Computed values

Calculations on the reaction C3H7Cl2Si* + H2 → C3H8Cl2Si + H* at a full inhibitor layer of trichloro(propyl)silane (bound by Si(nPr)Cl3 → SiC3H7Cl2* + Cl*; 1.7 per nm²) on clean (100) surface of TiN (1.78 nm² cell, gas at 10 Pa) with transition-state theory on optB88-vdW//r²SCAN+rVV10 (remark: r2SCAN+rVV10 missed its lab check on layers' densities and losses; the loss may only thin the layer) yield a base-10 logarithm of the per-site net rate in s⁻¹ at 150 °C, assuming no competing reactions of -17.2, a base-10 logarithm of the per-site net rate in s⁻¹ at 250 °C, assuming no competing reactions of -12.5, a base-10 logarithm of the per-site net rate in s⁻¹ at 350 °C, assuming no competing reactions of -9.3 and a base-10 logarithm of the per-site net rate in s⁻¹ at 450 °C, assuming no competing reactions of -7.0.
Calculations on the reaction HfCp(NMe2)3 → Hf(C5H5)(NMe2)2* + NMe2* (HfCp(NMe2)3 = (cyclopentadienyl)tris(dimethylamido)hafnium) at a full inhibitor layer of butyltrihydroxysilane (bound by Si(nBu)(OH)3 → SiC4H11O3* + ½ H2; 5.4 per nm²) on bare W(110) (1.48 nm² cell, gas at 10 Pa) with transition-state theory on r²SCAN+rVV10 (remark: not checked against measurements; a surface atom is drawn up, over an unknown barrier; from a constrained structure, not a true saddle; the final products' energy is unknown; with estimated vibrations) yield a base-10 logarithm of the per-site net rate in s⁻¹ at 150 °C, assuming no competing reactions of -134.8, a base-10 logarithm of the per-site net rate in s⁻¹ at 250 °C, assuming no competing reactions of -110.4 and a base-10 logarithm of the per-site net rate in s⁻¹ at 350 °C, assuming no competing reactions of -93.8.